Simulation summary

Ga2LaNi4Sc (P-6m2, no. 187) / r²SCAN / DOS at EF 0.53 per eV per atom